## La on Si's site near the interface of nitrided SiO2 on the polar faces of 4H-SiC, 2.9 Å inside 4H-SiC at interface 1 with nitrided SiO2 (Si face, (0001))
HSE results
remark: one site in one model
position of the +2/0 charge transition level relative to the valence-band maximum of 4H-SiC: 0.46 eV
position of the 0/-1 charge transition level relative to the valence-band maximum of 4H-SiC: 1.03 eV